Calculated properties

interstitial H in amorphous In-Hf-Zn oxide (In:Hf:Zn = 3:1:2), charge -1, as a hydroxyl whose O is bonded to Hf at 2.22 Å, In at 2.24 Å, with the next O 2.29 Å from H by r²SCAN (remark: a learned potential made the glass; this method's wavenumbers just missed their lab check) -> harmonic O-H stretch wavenumber 3675 cm-1, O-H bond length 0.970 Å, Bader charge of H 0.58 e
interstitial H in amorphous In-Sn-Zn oxide (In:Sn:Zn = 4:1:1), charge +1, as a hydroxyl whose O is bonded to In at 2.15 Å, In at 2.29 Å, In at 2.32 Å, with the next O 1.77 Å from H by r²SCAN (remark: a learned potential made the glass; this method's wavenumbers just missed their lab check) -> harmonic O-H stretch wavenumber 3275 cm-1, O-H bond length 0.986 Å, Bader charge of H 0.60 e
interstitial hydrogen in amorphous indium gallium zinc oxide (In:Ga:Zn = 2:1:1), charge +1, as a hydroxyl whose O is bonded to Zn at 2.00 Å, In at 2.26 Å, In at 2.40 Å, with the next O 2.06 Å from H by r²SCAN (remark: a learned potential made the glass; this method's wavenumbers just missed their lab check) -> harmonic O-H stretch wavenumber 3415 cm-1, O-H bond length 0.983 Å, Bader charge of H 0.61 e
interstitial H in non-crystalline Sn-Zn oxide of metal ratio Sn:Zn = 1:2, charge +1, as a hydroxyl whose O is bonded to Zn at 1.92 Å, Sn at 2.01 Å, with the next O 1.53 Å from H by r²SCAN (remark: a learned potential made the glass; this method's wavenumbers just missed their lab check) -> harmonic O-H stretch wavenumber 2525 cm-1, O-H bond length 1.027 Å, Bader charge of H 0.65 e
interstitial H in amorphous In-Al-Zn oxide (In:Al:Zn = 3:1:2), charge +1, as a hydroxyl whose O is bonded to In at 2.10 Å, In at 2.25 Å, with the next O 1.79 Å from H by r²SCAN (remark: a learned potential made the glass; this method's wavenumbers just missed their lab check) -> harmonic O-H stretch wavenumber 3284 cm-1, O-H bond length 0.987 Å, Bader charge of H 0.60 e
interstitial H in non-crystalline In-Ge oxide of metal ratio In:Ge = 5:1, charge -1, as a hydroxyl whose O is bonded to In at 2.13 Å, In at 2.14 Å, In at 2.32 Å, with the next O 2.6 Å from H by r²SCAN (remark: a learned potential made the glass; this method's wavenumbers just missed their lab check) -> harmonic O-H stretch wavenumber 2728 cm-1, O-H bond length 1.013 Å, Bader charge of H 0.48 e